First-principles data

| formula | symmetry | case | theory | surface energy σ [J m⁻²] |
|---|---|---|---|---|
| CdSr2O3 | Immm | (010) surface, 10.1 Å film | r²SCAN | 0.6 |
| PbF3 | Fm-3m | (001) surface, 9.0 Å film | r²SCAN | 0.2 |